Relaxed structures from a DFT study of the step SiCl2(g) → SiCl2* (at neighbouring atoms of two dimers in one row (bare Ge and bare Ge)) on clean Si(001)-2×1

They can include metastable forms, forms that only their symmetry keeps from distorting, and reference structures, such as a clean host or a free molecule. Many lattices were held, and may come from another functional. Learned potentials proposed many of the starting structures, and made any amorphous part.

A slab (2 Cl, 2 Ge, 32 H and 111 Si atoms), relaxed in r2SCAN+rVV10 with the first 64 atoms held:
147
Lattice="15.3748 0 0 0 15.3748 0 0 0 22" pbc="T T F"
H 1.922 0.789 4.75
H 5.766 0.789 4.75
H 9.609 0.789 4.75
H 13.453 0.789 4.75
H 1.922 3.055 4.75
H 5.766 3.055 4.75
H 9.609 3.055 4.75
H 13.453 3.055 4.75
H 1.922 4.633 4.75
H 5.766 4.633 4.75
H 9.609 4.633 4.75
H 13.453 4.633 4.75
H 1.922 6.899 4.75
H 5.766 6.899 4.75
H 9.609 6.899 4.75
H 13.453 6.899 4.75
H 1.922 8.476 4.75
H 5.766 8.476 4.75
H 9.609 8.476 4.75
H 13.453 8.476 4.75
H 1.922 10.742 4.75
H 5.766 10.742 4.75
H 9.609 10.742 4.75
H 13.453 10.742 4.75
H 1.922 12.32 4.75
H 5.766 12.32 4.75
H 9.609 12.32 4.75
H 13.453 12.32 4.75
H 1.922 14.586 4.75
H 5.766 14.586 4.75
H 9.609 14.586 4.75
H 13.453 14.586 4.75
Si 1.922 1.922 5.718
Si 5.766 1.922 5.718
Si 9.609 1.922 5.718
Si 13.453 1.922 5.718
Si 1.922 5.766 5.718
Si 5.766 5.766 5.718
Si 9.609 5.766 5.718
Si 13.453 5.766 5.718
Si 1.922 9.609 5.718
Si 5.766 9.609 5.718
Si 9.609 9.609 5.718
Si 13.453 9.609 5.718
Si 1.922 13.453 5.718
Si 5.766 13.453 5.718
Si 9.609 13.453 5.718
Si 13.453 13.453 5.718
Si 0 1.922 7.077
Si 3.844 1.922 7.077
Si 7.687 1.922 7.077
Si 11.531 1.922 7.077
Si 0 5.766 7.077
Si 3.844 5.766 7.077
Si 7.687 5.766 7.077
Si 11.531 5.766 7.077
Si 0 9.609 7.077
Si 3.844 9.609 7.077
Si 7.687 9.609 7.077
Si 11.531 9.609 7.077
Si 0 13.453 7.077
Si 3.844 13.453 7.077
Si 7.687 13.453 7.077
Si 11.531 13.453 7.077
Si 3.901 0 8.432
Si 15.353 0.001 8.432
Si 3.863 3.847 8.444
Si 7.626 3.847 8.444
Si 15.304 3.844 8.431
Si 3.902 7.679 8.42
Si 7.679 7.686 8.438
Si 11.607 7.677 8.422
Si 15.367 7.684 8.429
Si 3.858 11.537 8.424
Si 7.633 11.532 8.427
Si 11.572 11.544 8.414
Si 15.323 11.534 8.424
Si 7.667 15.368 8.443
Si 11.573 15.367 8.448
Si 11.524 3.848 8.452
Si 1.946 0.002 9.688
Si 1.884 3.843 9.687
Si 9.558 3.873 9.741
Si 1.957 7.682 9.687
Si 9.663 7.65 9.683
Si 1.898 11.529 9.686
Si 9.61 11.542 9.653
Si 9.618 15.354 9.735
Si 5.786 0.007 9.894
Si 13.474 0.009 9.888
Si 13.414 3.848 9.889
Si 5.743 3.86 9.911
Si 5.78 7.663 9.869
Si 13.494 7.675 9.875
Si 5.733 11.539 9.869
Si 13.44 11.539 9.873
Si 9.694 9.616 10.912
Si 1.912 1.922 11.014
Si 9.588 1.92 11.034
Si 1.912 5.761 11.016
Si 1.938 9.606 11.01
Si 1.913 13.452 11.007
Si 9.562 5.792 11.107
Si 9.575 13.398 11.067
Si 5.731 9.599 11.223
Si 5.754 1.928 11.306
Si 13.442 1.928 11.299
Si 5.778 5.781 11.343
Si 13.434 5.765 11.301
Si 13.493 9.61 11.251
Si 5.732 13.452 11.295
Si 13.465 13.458 11.285
Si 7.832 9.59 12.253
Si 11.408 1.854 12.548
Si 0.089 5.651 12.544
Si 3.749 9.494 12.549
Si 11.491 9.457 12.492
Si 0.12 9.714 12.528
Si 0.108 13.343 12.549
Si 3.715 13.563 12.55
Si 3.723 1.818 12.552
Si 0.096 2.029 12.55
Si 7.77 2.06 12.574
Si 3.726 5.873 12.55
Si 11.424 5.912 12.584
Si 7.726 13.406 12.598
Si 11.445 13.567 12.555
Si 7.783 5.763 12.667
Si 0.983 0.002 13.284
Si 8.665 0.047 13.315
Si 2.842 3.848 13.288
Si 10.53 3.893 13.296
Si 0.976 7.677 13.266
Si 2.858 11.521 13.277
Si 10.73 11.484 13.253
Ge 8.497 7.851 13.767
Ge 8.372 11.373 13.771
Si 3.206 0.003 14.011
Si 10.892 0.018 13.98
Si 0.615 3.843 14.007
Si 8.315 3.873 14.008
Si 3.191 7.684 13.998
Si 0.63 11.52 14
Si 10.981 7.741 14.051
Si 7.83 9.588 15.376
Cl 5.795 9.729 15.701
Cl 8.757 9.67 17.207

A slab (2 Cl, 2 Ge, 32 H and 111 Si atoms), relaxed in rev-vdW-DF2 with the first 64 atoms held:
147
Lattice="15.3748 0 0 0 15.3748 0 0 0 22" pbc="T T F"
H 1.922 0.789 4.75
H 5.766 0.789 4.75
H 9.609 0.789 4.75
H 13.453 0.789 4.75
H 1.922 3.055 4.75
H 5.766 3.055 4.75
H 9.609 3.055 4.75
H 13.453 3.055 4.75
H 1.922 4.633 4.75
H 5.766 4.633 4.75
H 9.609 4.633 4.75
H 13.453 4.633 4.75
H 1.922 6.899 4.75
H 5.766 6.899 4.75
H 9.609 6.899 4.75
H 13.453 6.899 4.75
H 1.922 8.476 4.75
H 5.766 8.476 4.75
H 9.609 8.476 4.75
H 13.453 8.476 4.75
H 1.922 10.742 4.75
H 5.766 10.742 4.75
H 9.609 10.742 4.75
H 13.453 10.742 4.75
H 1.922 12.32 4.75
H 5.766 12.32 4.75
H 9.609 12.32 4.75
H 13.453 12.32 4.75
H 1.922 14.586 4.75
H 5.766 14.586 4.75
H 9.609 14.586 4.75
H 13.453 14.586 4.75
Si 1.922 1.922 5.718
Si 5.766 1.922 5.718
Si 9.609 1.922 5.718
Si 13.453 1.922 5.718
Si 1.922 5.766 5.718
Si 5.766 5.766 5.718
Si 9.609 5.766 5.718
Si 13.453 5.766 5.718
Si 1.922 9.609 5.718
Si 5.766 9.609 5.718
Si 9.609 9.609 5.718
Si 13.453 9.609 5.718
Si 1.922 13.453 5.718
Si 5.766 13.453 5.718
Si 9.609 13.453 5.718
Si 13.453 13.453 5.718
Si 0 1.922 7.077
Si 3.844 1.922 7.077
Si 7.687 1.922 7.077
Si 11.531 1.922 7.077
Si 0 5.766 7.077
Si 3.844 5.766 7.077
Si 7.687 5.766 7.077
Si 11.531 5.766 7.077
Si 0 9.609 7.077
Si 3.844 9.609 7.077
Si 7.687 9.609 7.077
Si 11.531 9.609 7.077
Si 0 13.453 7.077
Si 3.844 13.453 7.077
Si 7.687 13.453 7.077
Si 11.531 13.453 7.077
Si 3.901 0 8.444
Si 15.353 0.001 8.443
Si 15.303 3.844 8.443
Si 3.903 7.679 8.434
Si 7.679 7.687 8.45
Si 11.608 7.677 8.434
Si 15.369 7.684 8.441
Si 3.858 11.537 8.436
Si 7.633 11.532 8.441
Si 11.571 11.544 8.425
Si 15.323 11.535 8.437
Si 3.862 3.847 8.454
Si 7.625 3.847 8.456
Si 11.523 3.848 8.462
Si 7.668 15.368 8.454
Si 11.573 15.367 8.46
Si 1.944 0.001 9.713
Si 1.885 3.842 9.71
Si 9.662 7.649 9.705
Si 1.957 7.682 9.714
Si 1.9 11.527 9.713
Si 9.612 11.543 9.68
Si 9.559 3.873 9.766
Si 9.618 15.355 9.759
Si 5.788 0.009 9.911
Si 13.475 0.009 9.905
Si 13.412 3.848 9.906
Si 5.741 3.86 9.929
Si 5.781 7.663 9.889
Si 13.496 7.675 9.894
Si 5.733 11.538 9.89
Si 13.439 11.539 9.891
Si 9.699 9.613 10.949
Si 1.941 9.605 11.049
Si 1.913 13.451 11.044
Si 1.912 1.922 11.05
Si 9.591 1.92 11.07
Si 1.91 5.761 11.052
Si 9.561 5.793 11.142
Si 9.574 13.399 11.105
Si 5.753 1.928 11.332
Si 13.443 1.928 11.324
Si 13.432 5.764 11.324
Si 5.729 9.598 11.255
Si 13.493 9.61 11.277
Si 5.728 13.454 11.319
Si 13.465 13.46 11.311
Si 5.777 5.781 11.37
Si 7.831 9.59 12.299
Si 11.495 9.442 12.536
Si 3.728 1.809 12.596
Si 11.416 1.845 12.592
Si 0.09 2.037 12.594
Si 7.765 2.073 12.615
Si 0.081 5.64 12.586
Si 3.729 5.882 12.594
Si 11.429 5.922 12.625
Si 3.754 9.484 12.599
Si 0.113 9.722 12.573
Si 0.102 13.333 12.593
Si 7.718 13.416 12.638
Si 3.719 13.572 12.596
Si 11.451 13.583 12.596
Si 7.776 5.745 12.707
Si 0.984 0.001 13.328
Si 2.838 3.847 13.333
Si 10.529 3.892 13.336
Si 0.975 7.676 13.31
Si 2.856 11.52 13.327
Si 10.74 11.487 13.302
Si 8.673 0.058 13.359
Ge 8.508 7.839 13.816
Ge 8.367 11.38 13.833
Si 3.224 0.004 14.1
Si 10.917 0.023 14.076
Si 0.595 3.843 14.095
Si 8.299 3.871 14.098
Si 3.205 7.682 14.089
Si 11.015 7.738 14.146
Si 0.61 11.519 14.089
Si 7.818 9.579 15.449
Cl 5.757 9.739 15.762
Cl 8.73 9.664 17.314

A slab (2 Cl, 2 Ge, 32 H and 111 Si atoms), relaxed in PBEsol with the first 64 atoms held:
147
Lattice="15.3748 0 0 0 15.3748 0 0 0 22" pbc="T T F"
H 1.922 0.789 4.75
H 5.766 0.789 4.75
H 9.609 0.789 4.75
H 13.453 0.789 4.75
H 1.922 3.055 4.75
H 5.766 3.055 4.75
H 9.609 3.055 4.75
H 13.453 3.055 4.75
H 1.922 4.633 4.75
H 5.766 4.633 4.75
H 9.609 4.633 4.75
H 13.453 4.633 4.75
H 1.922 6.899 4.75
H 5.766 6.899 4.75
H 9.609 6.899 4.75
H 13.453 6.899 4.75
H 1.922 8.476 4.75
H 5.766 8.476 4.75
H 9.609 8.476 4.75
H 13.453 8.476 4.75
H 1.922 10.742 4.75
H 5.766 10.742 4.75
H 9.609 10.742 4.75
H 13.453 10.742 4.75
H 1.922 12.32 4.75
H 5.766 12.32 4.75
H 9.609 12.32 4.75
H 13.453 12.32 4.75
H 1.922 14.586 4.75
H 5.766 14.586 4.75
H 9.609 14.586 4.75
H 13.453 14.586 4.75
Si 1.922 1.922 5.718
Si 5.766 1.922 5.718
Si 9.609 1.922 5.718
Si 13.453 1.922 5.718
Si 1.922 5.766 5.718
Si 5.766 5.766 5.718
Si 9.609 5.766 5.718
Si 13.453 5.766 5.718
Si 1.922 9.609 5.718
Si 5.766 9.609 5.718
Si 9.609 9.609 5.718
Si 13.453 9.609 5.718
Si 1.922 13.453 5.718
Si 5.766 13.453 5.718
Si 9.609 13.453 5.718
Si 13.453 13.453 5.718
Si 0 1.922 7.077
Si 3.844 1.922 7.077
Si 7.687 1.922 7.077
Si 11.531 1.922 7.077
Si 0 5.766 7.077
Si 3.844 5.766 7.077
Si 7.687 5.766 7.077
Si 11.531 5.766 7.077
Si 0 9.609 7.077
Si 3.844 9.609 7.077
Si 7.687 9.609 7.077
Si 11.531 9.609 7.077
Si 0 13.453 7.077
Si 3.844 13.453 7.077
Si 7.687 13.453 7.077
Si 11.531 13.453 7.077
Si 3.906 0 8.431
Si 15.352 0.001 8.431
Si 3.864 3.847 8.443
Si 7.621 3.848 8.443
Si 15.298 3.844 8.43
Si 3.908 7.678 8.42
Si 7.68 7.686 8.438
Si 11.614 7.677 8.422
Si 15.369 7.684 8.428
Si 3.859 11.537 8.423
Si 7.627 11.532 8.427
Si 11.574 11.544 8.412
Si 15.318 11.534 8.424
Si 7.667 15.368 8.441
Si 11.575 15.367 8.448
Si 11.523 3.849 8.45
Si 9.609 11.544 9.649
Si 1.947 0.003 9.686
Si 1.883 3.844 9.685
Si 9.557 3.873 9.74
Si 9.665 7.646 9.681
Si 1.96 7.682 9.687
Si 1.896 11.528 9.686
Si 9.618 15.348 9.736
Si 5.79 0.008 9.891
Si 13.476 0.009 9.885
Si 13.411 3.85 9.887
Si 5.741 3.861 9.91
Si 5.783 7.659 9.868
Si 13.499 7.675 9.875
Si 5.731 11.539 9.869
Si 13.437 11.54 9.873
Si 9.701 9.616 10.909
Si 1.912 1.923 11.016
Si 9.589 1.918 11.034
Si 1.913 5.762 11.019
Si 1.94 9.606 11.014
Si 1.912 13.453 11.007
Si 9.564 5.79 11.111
Si 9.571 13.393 11.074
Si 5.724 9.596 11.217
Si 13.495 9.611 11.247
Si 5.754 1.928 11.298
Si 13.443 1.929 11.291
Si 5.782 5.78 11.342
Si 13.435 5.766 11.297
Si 5.728 13.454 11.288
Si 13.463 13.46 11.282
Si 7.828 9.587 12.245
Si 3.727 1.805 12.547
Si 11.414 1.839 12.542
Si 0.092 2.047 12.547
Si 0.087 5.635 12.542
Si 3.731 5.892 12.549
Si 11.493 9.441 12.487
Si 0.117 9.729 12.528
Si 0.104 13.328 12.545
Si 3.716 13.583 12.547
Si 7.767 2.079 12.565
Si 11.431 5.927 12.585
Si 3.753 9.48 12.551
Si 7.719 13.405 12.595
Si 11.446 13.589 12.552
Si 7.785 5.742 12.666
Si 0.998 0.004 13.232
Si 2.827 3.851 13.239
Si 10.516 3.893 13.239
Si 0.996 7.677 13.22
Si 2.841 11.524 13.228
Si 10.715 11.487 13.201
Si 8.686 0.056 13.259
Ge 8.518 7.837 13.741
Ge 8.37 11.369 13.765
Si 3.205 0.007 14.033
Si 10.897 0.024 14.009
Si 0.616 3.844 14.031
Si 8.32 3.867 14.03
Si 3.197 7.687 14.027
Si 0.63 11.522 14.022
Si 10.987 7.744 14.073
Si 7.842 9.565 15.362
Cl 5.791 9.674 15.663
Cl 8.731 9.651 17.223
